Calculated properties

compound, space group, case, theory, remark, result, lab value
AgZr2, I4/mmm, at 1.5 GPa, LAK, -, electronic DOS in a window of about ±0.2 eV centered on the Fermi energy 0.528 states/eV per atom; average band velocity magnitude at E_F 4.530 10⁵ m/s, -
ThNi5, P6/mmm, -0.75% biaxial strain in the (0001) plane, LDA, -, electronic DOS in a window of about ±0.2 eV centered on the Fermi energy 1.175 states/eV per atom; degree of spin polarisation around E_F -12.20 %; maximum spin magnetic moment on a single atom 0.150 μB, -
BiGePPb, R3m, on the lattice of PbSnPBi, r2SCAN, -, electronic DOS in a window of about ±0.2 eV centered on the Fermi energy 0.365 states/eV per atom; average band velocity magnitude at E_F 7.233 10⁵ m/s, -
Au7Nb, Im-3m, -, PBE, -, electronic DOS in a window of about ±0.2 eV centered on the Fermi energy 1.447 states/eV per atom, -
HfWTi2Si4, Pm, -, BLYP, -, electronic DOS in a window of about ±0.2 eV centered on the Fermi energy 0.569 states/eV per atom, -
LaPd2Sb2, P4/nmm, +3.38% shear strain between [110] and [001], r2SCAN, "doubtful: the cells may differ in a second way, such as a distortion that only some of them made, so their differences needn't come from the stated change", electronic DOS in a window of about ±0.2 eV centered on the Fermi energy 0.364 states/eV per atom; E(ε) − E(0) 1.537 meV atom⁻¹; σ_shear 0.885 GPa, -
Ni, Fm-3m, -, PBEsol, -, electronic DOS in a window of about ±0.2 eV centered on the Fermi energy 1.639 states/eV per atom; average band velocity magnitude at E_F 2.891 10⁵ m/s; degree of spin polarisation around E_F -79.76 %; G_H 107.4 GPa; E_Hill 278.4 GPa; elastic stiffness constant C11 316.0 GPa, "shear modulus 76 GPa (typical value), Young's modulus 205 GPa (bulk), C11 261 GPa"
VWS3Se, P3m1, on the lattice of NbWS3Se, rev-vdW-DF2, -, electronic DOS in a window of about ±0.2 eV centered on the Fermi energy 0.359 states/eV per atom; degree of spin polarisation around E_F -52.05 %; maximum spin magnetic moment on a single atom 0.718 μB, -
C5Ta3W2, C2/m, -, PBEsol, -, electronic DOS in a window of about ±0.2 eV centered on the Fermi energy 0.383 states/eV per atom, -
fcc La, Fm-3m, -, WC, doubtful, electronic DOS in a window of about ±0.2 eV centered on the Fermi energy 1.998 states/eV per atom, -
ZrHfN2, P4/mmm, -, PBEsol, -, electronic DOS in a window of about ±0.2 eV centered on the Fermi energy 0.300 states/eV per atom; average band velocity magnitude at E_F 10.44 10⁵ m/s, -
PW, P-6m2, -, PBE, -, electronic DOS in a window of about ±0.2 eV centered on the Fermi energy 0.398 states/eV per atom; average band velocity magnitude at E_F 6.592 10⁵ m/s; G_H 141.3 GPa; E_Hill 354.7 GPa; elastic stiffness constant C11 368.4 GPa; elastic stiffness constant C12 136.1 GPa, -
ordered Ta0.5Nb0.5N, P4/mmm, -, LDA, doubtful, electronic DOS in a window of about ±0.2 eV centered on the Fermi energy 0.457 states/eV per atom, -
Cu2PtRh, R3m, -, LAK, -, electronic DOS in a window of about ±0.2 eV centered on the Fermi energy 0.999 states/eV per atom; average band velocity magnitude at E_F 3.617 10⁵ m/s, -
Fe2Mn, P-3m1, -1.5% biaxial strain in the (0001) plane, WC, -, electronic DOS in a window of about ±0.2 eV centered on the Fermi energy 1.301 states/eV per atom; average band velocity magnitude at E_F 2.681 10⁵ m/s; degree of spin polarisation around E_F 51.46 %; maximum spin magnetic moment on a single atom 2.028 μB, -
SnGe7, Pmm2, -, PBEsol, -, electronic DOS in a window of about ±0.2 eV centered on the Fermi energy 0.034 states/eV per atom, -
RhW, Pm-3m, -, vdW-DF-C09, -, electronic DOS in a window of about ±0.2 eV centered on the Fermi energy 1.665 states/eV per atom; average band velocity magnitude at E_F 4.055 10⁵ m/s, -
Ag3Ni3Sn2, P-4m2, -, LDA, -, electronic DOS in a window of about ±0.2 eV centered on the Fermi energy 0.488 states/eV per atom, -
AgCo, P-6m2, -3.6% uniaxial strain along [1-100], PBE, -, electronic DOS in a window of about ±0.2 eV centered on the Fermi energy 1.043 states/eV per atom; average band velocity magnitude at E_F 3.180 10⁵ m/s; degree of spin polarisation around E_F -72.49 %; maximum spin magnetic moment on a single atom 1.798 μB, -
AuClInN, R3m, -, PBE, doubtful, electronic DOS in a window of about ±0.2 eV centered on the Fermi energy 0.125 states/eV per atom, -
AsGa3NP, P3m1, -, PBEsol, -, electronic DOS in a window of about ±0.2 eV centered on the Fermi energy 0.090 states/eV per atom, -
O6ReW, P4/mmm, -2.4% biaxial strain in the (001) plane, r2SCAN, -, electronic DOS in a window of about ±0.2 eV centered on the Fermi energy 0.161 states/eV per atom, -
Al5CuMoW, P4/mmm, -, PBE, -, electronic DOS in a window of about ±0.2 eV centered on the Fermi energy 0.124 states/eV per atom, -
N3Nb2Zr, Immm, -, LDA, -, electronic DOS in a window of about ±0.2 eV centered on the Fermi energy 0.349 states/eV per atom, -